Computed values

Compound, Symmetry, System, Functional, Result, experiment
Th13Co8Au6Pb13, R3, -, r²SCAN, density 12.03 g/cm³; energy above competing phases 31 meV/atom, -
calcium carbonate, R32, -, HSE, calculated band gap 6.97 eV, -
Li2BaTe2, I4/mmm, -, r2SCAN+rVV10, net magnetic moment 0.00 μB/atom, -
KCoO2, P4/nmm, -, r2SCAN+rVV10, largest atomic moment 2.58 μB; magnetisation 0.00 T, -
PbGe2O6, P312, -, r²SCAN, formation energy -1.27 eV/atom, -
NiRhF6, R-3, -, r²SCAN, net magnetic moment 0.38 μB/atom, -
LiPt, Pm-3m, -, r²SCAN, density 13.43 g/cm³; energy above competing phases 132 meV/atom; cohesive energy 4.14 eV/atom; states at Fermi level 0.33 per eV per atom, -
CeOs3B2, P6/mmm, -, r²SCAN, shear modulus 132.8 GPa; Young's modulus 343 GPa, -
MnO2, Fd-3m, compare: structure, RPBE against the same structure, energy in RPBE above the lower structure in its try's report 6 meV per atom, -
ScW2Rh, P4mm, -, r²SCAN, shear modulus 74.9 GPa; Young's modulus 199 GPa, -
L21 Co2CrAl, -, -, r²SCAN, net magnetic moment 0.75 μB/atom, "saturation moment per atom = 0.325 μB (low temperature compared to Tc, SQUID magnetometry)"
Hf2Nb2O9, R-3m, -, GGA-PBE, density 3.56 g/cm³; energy above competing phases 81 meV/atom; cohesive energy 7.18 eV/atom, -
anatase hafnium oxide, -, -, r²SCAN, density 8.32 g/cm³; cohesive energy 7.78 eV/atom, "HfO2 (monoclinic, P21/c): cohesive energy = 7.81 eV per atom (atomization enthalpy at 298 K, thermochemical cycle); HfO2 (tetragonal, P42/nmc): density = 10010 kg/m³"
YFe2P2, I4/mmm, -, r²SCAN, largest atomic moment 1.02 μB; magnetisation 0.00 T; size of the spin polarisation at Fermi level 0.0 %; lead of parallel spins over the best other order -7 meV per magnetic atom, -
HfNb6C, I4/mmm, -, r2SCAN+rVV10, net magnetic moment 0.00 μB/atom, -
NaLuHf2O6, R3, -, r²SCAN, calculated least direct gap 5.27 eV, -